Simulation summary

r2SCAN predicts that ZnIn2Te2Se2 in P1, triclinic has a powder SHG coefficient of 57.0 pm/V, a maximum SHG coefficient d for parallel pump and harmonic polarizations of 90.2 pm/V and a Miller's rule coefficient Δ of 0.174 pm/V.
r2SCAN gives In6S7 in P21/m, monoclinic a vibrational contribution to the free energy at 50 K of 30 meV per atom, a vibrational contribution to the free energy at 100 K of 25 meV per atom, a vibrational contribution to the free energy at 200 K of 3 meV per atom, a vibrational contribution to the free energy at 298 K of -29 meV per atom, a vibrational contribution to the free energy at 600 K of -171 meV per atom and a vibrational contribution to the free energy at 1000 K of -419 meV per atom.